Computed values

| crystal | case | theory | net Bader charge on the adsorbate [e] | work function change on adsorption [eV] | highest harmonic wavenumber of the adsorbate [cm-1] |
|---|---|---|---|---|---|
| N₂ on CH₂CHCH₂-precovered Rh(111) (3.0 CH₂CHCH₂/nm²) | simulation cell of 1.01 nm² in the surface plane | rev-vdW-DF2 | -0.25 | 0.22 | 2109 |